Calculated properties

thenardite (Na2SO4) [Fddd] by HSE → theoretical band gap E_g 7.11 eV
intermetallic Co11Ga24Al [I4/mmm, no. 139] by r²SCAN → rigidity modulus 62 GPa, modulus of elasticity 160 GPa
Sr8ZrTi7O24 [I4mm] by r²SCAN → formation enthalpy -3.46 eV/atom
titanium cobalt boride TiCo2B4 [Immm, no. 71], (001) slab, no spin by r²SCAN → E_surf 2.89 J m⁻²
lead tin telluride PbSn4Te5 [I4/mmm, no. 139] by HSE → theoretical lowest direct bandgap 0.35 eV, theoretical SOC-corrected band gap 0.06 eV
intermetallic CaY2Ga6 (0001) [P6/mmm, no. 191] by r²SCAN → E_surf 1.43 J m⁻²
SbAs (antimony arsenide) [R3m, no. 160], (01-15) slab by DFT-LDA → E_surf 0.46 J m⁻²
orthorhombic antiperovskite Ca3GeO [Pnma, no. 62], gap: HSE06, wavelength: 589, thickness: 500 by r²SCAN+rVV10 with independent particles and HSE06's gap, where absorption reaches 1 per μm → E(α = 1 μm⁻¹) 0.66 eV
SrSm2S2F4 (001) [I4/mmm, no. 139] by band alignment in G0W0 (on r²SCAN's bands) (remark: about 1.2 eV more on a face of like energy) → lower of the G0W0 driving forces for HER and OER on the most stable facet at pH 7 -0.29 eV
SrNb2O6 (strontium metaniobate) [Pbam, no. 55] by r²SCAN → bulk modulus B_0 127 GPa
intermetallic HgIn [R-3m, no. 166] by r²SCAN+rVV10 → formation enthalpy -0.03 eV/atom
BeIn2SiN4 (103) [I-4, no. 82] by r²SCAN (remark: may be polar) → E_surf 2.17 J m⁻²
intermetallic CaMgPd [Pnma, no. 62], neutral calcium vacancy by r²SCAN → change in net magnetic moment per vacancy 0.00 Bohr magnetons
NiIrSi [Pnma], (210) surface by the study of adsorption in HSE06+D4 (starting from r²SCAN's structures) → E_ads(H) from HSE06+D4 -0.873 eV
intermetallic SrMg6Sn2 [P4/mmm, no. 123] by r²SCAN → rigidity modulus 25 GPa, modulus of elasticity 61 GPa
lithium molybdenum nitride LiMoN2 [R3m, no. 160] by r²SCAN → density ρ 5.65 g/cc, cohesive energy per atom 4.82 eV/atom, density of states at the Fermi energy 0.59 per eV per atom
potassium zirconium selenide K4ZrSe4 [P4_2/nmc, no. 137] by r²SCAN+rVV10 → Wulff shape elongation 1.88, degree of flatness of the equilibrium particle shape 1, Wulff area ratio A_{hkl}/A_total for the dominant form 73 %, mean surface energy of the equilibrium morphology 0.26 J m⁻², energy of formation for a particle 5 nanometres in size -1.422 eV/atom, sphericity (Wulff construction) 0.83
lanthanum silver telluride La5AgTe4 [C2/m, no. 12], elements: metals by r²SCAN → lowest E_f (antisite pair) -0.03 eV
Zn2SiO4 [Pbca], Mn on Si's site by r²SCAN, against HSE06's band edges → position of the defect's donor level below E_CBM 2.28 eV, acceptor level above the VBM 3.49 eV, trap depth of the deepest defect level, relative to the nearest band edge 2.28 eV
Nb3MoRu [Cmcm] by r²SCAN → volume per atom 16.6 A^3/atom
zinc hafnium oxide Zn2HfO4 [C2/m, no. 12] by r²SCANh → total magnetic moment per atom 0.00 μB/atom
intermetallic MgNiAl4 [Cmcm, no. 63] by r²SCAN → average formation energy E_f for a vacancy set 0.97 eV
HoZrPt6 [P4/mmm] by r²SCAN → bulk modulus B_0 215 GPa
dhcp lanthanum [P6_3/mmc, no. 194] by r²SCAN → formation enthalpy 0.00 eV/atom